Computed values

thermal RhSi ALD on MnP-structured RhSi(011) (Si termination, b < a < c) with Rh(acac)3 as the first precursor and SiH2Cl2 as the second (doses: 10 Pa for 2 s then 100 Pa for 10 s, with 5 s purges, acac: acetylacetonate) was studied in a mean-field microkinetic model on rev-vdW-DF2 (worse than guessing on published processes) (remark: this model missed its lab check; growth from the precursor alone may be false; the model has no sink for the precursor's carbon, so any that stays limits growth; some by-products' volatility is assumed; self-limited growth), where its net number of Rh atoms deposited per unit area per cycle at 400 °C equals 3.5 atoms/nm² and its net number of Si atoms deposited per unit area per cycle at 400 °C equals 3.6 atoms/nm².
the bond-breaking step MoOCl4* → MoOCl3* + Cl* on chlorine-precovered molybdenum (110), 8.0 Cl nm⁻² (1.12 nm² surface supercell) was studied in harmonic transition-state theory on optB88-vdW//rev-vdW-DF2 (remark: the same calculation in rev-vdW-DF2 missed its lab check on clean surfaces' barriers; the layer rearranges into a higher form than its reference, and a lower one may exist; an adsorbed state may be short-lived; only an estimate, as no saddle converged; may be too fast, as any rise to the separated fragments isn't counted), where its log10 of the forward rate constant in s⁻¹ at 200 °C equals 11.5, its log10 of the forward rate constant in s⁻¹ at 300 °C equals 12.0 and its log10 of the forward rate constant in s⁻¹ at 400 °C equals 12.4.
Within scalar-relativistic CCSD(T), an isolated pair of neutral S and Y atoms (lowest electronic state found, relative to the separate atoms) (remark: not checked against measurements) is found to have a pair potential V(r) at r = 0.5 Å of 1206.4 eV, a pair potential V(r) at r = 0.6 Å of 686.2 eV, a pair potential V(r) at r = 0.7 Å of 427.5 eV, a pair potential V(r) at r = 0.8 Å of 280.3 eV, a pair potential V(r) at r = 0.9 Å of 185.7 eV and a pair potential V(r) at r = 1 Å of 121.8 eV.
Within r2SCAN on HSE06 geometries, the W_In-V_Ga associate in InGaZnO4 (IGZO) (space group #10) (Ga and Zn ordered in rows, charge +2, spin 1, on the In site with 6 O at a mean 2.19 Å, about C1 symmetry, nucleus: W with 7 O at 1.79 to 2.44 Å, part of the defect, 4.5 Å from the atom with the most spin) (remark: transition-metal guests' couplings missed their lab check; the isotropic part lacks core polarization; in a test radical the isotropic part was over 25% off the all-electron value) is found to have an anisotropic ¹⁸³W hyperfine coupling constant b (A∥ = a + 2b) of 0.03 MHz.